tetragonal GeSi7 (#115), -3% (001) biaxial strain by PET-MAD-S 1.6 (machine-learned potential) (remark: without LO-TO splitting) => highest-frequency Γ mode without LO–TO splitting 527 cm⁻¹
LiCuI2 (P4/mmm) by SevenNet-l3i5 (machine-learned potential) => G_Hill 11.48 GPa, E_VRH 30.93 GPa, stiffness matrix element C11 55.70 GPa, stiffness matrix element C12 19.54 GPa, stiffness matrix element C13 28.67 GPa, stiffness matrix element C33 40.30 GPa
tetragonal ZrNbSr2O6 (#123) by SevenNet-l3i5 (machine-learned potential) => B0 155 GPa
α-quartz SiO2 (#152) by PBE0 => calculated band gap 8.35 eV; vs expt.: band gap = 9.0 eV (quartz, approximate)